DFT results

Formula	System	Theory	Remark	Energy of the solute at its most stable segregation site minus that on a substitutional site in bulk IrAl [eV]
Ti-for-Al substitution at the coincidence-site-lattice interface of IrAl(110) with O-terminated α-quartz SiO2(0001)	one solute atom per 1.27 nm², matched at 10:6 surface cells, rotated by 0°, SiO2 strained by 1.4% and -0.6%	GGA-PBEsol	not checked against measurements; an idealized interface, with no sites tried inside the SiO2; the partner has distorted	-1.04
Ir-site W at the [1-10] symmetric tilt Σ3 (111) grain boundary in CsCl-type IrAl	one solute atom per 0.62 nm²	GGA-PBEsol	not checked against measurements	0.43